First-principles data

Task: estimate the DFT (PBE) result for a freestanding sheet of TiMoTe$_{2}$Se$_{2}$.
Answer: energy of mixing from TiMoSe4 and TiMoTe4 as such sheets -7.737 meV/atom